DFT results

| formula | symmetry | case | method | remark | result |
|---|---|---|---|---|---|
| NiRu | P4/mmm | - | RPBE | doubtful: it includes the strain energy of another functional's geometry | formation energy 0.16 eV atom⁻¹ |
| hexagonal GaS | - | biaxially strained by +3% in the (0001) plane | PET-MAD-S 1.6+D3(BJ) (machine-learned potential) | - | elastic strain energy 16.71 meV/atom; average of the two in-plane principal stresses (tension taken as positive) 3.927 GPa |
| Co3Ti2Si4 | P-3m1 | cell parameters taken from Co3V2Si4 | LDA | - | theoretical E_g 0.00 eV |
| CrMnP2O8 | P21/m | - | PBE+U | - | net magnetic moment μ 0.58 μB per atom |